Computed values

According to r2SCAN+rVV10, one lead atom on an unsupported 1T-phase HfSe₂ monolayer with one selenium vacancy on the upper side (binding site reached from above the sheet) (remark: this method missed its lab check) has a signed height from the midplane of the layer, positive above of 2.48 Å.

According to harmonic transition-state theory on r2SCAN+rVV10//rev-vdW-DF2, the reaction Ru(chd)(CO)3* + O* → Ru(chd)(CO)2* + CO2* on Ru(10-15) precovered with 5.9 O per nm² (1.69 nm² cell, chd: 1,3-cyclohexadiene) (remark: the same calculation in rev-vdW-DF2 missed its lab check on clean surfaces' barriers; a ligand is bound by another atom than usual; the layer rearranges into a higher form than its reference, and a lower one may exist; an adsorbed state may be short-lived; the barrier may be far too high, as the path may not begin at the reactant's lowest pose; the search may have missed a lower arrangement of the layer; may be too fast, as any rise to the separated fragments isn't counted) has a common logarithm of the rate constant of the forward reaction in s⁻¹ per site, at 200 °C and unit coverages of -3.7, a common logarithm of the rate constant of the forward reaction in s⁻¹ per site, at 300 °C and unit coverages of -0.7 and a common logarithm of the rate constant of the forward reaction in s⁻¹ per site, at 400 °C and unit coverages of 1.4.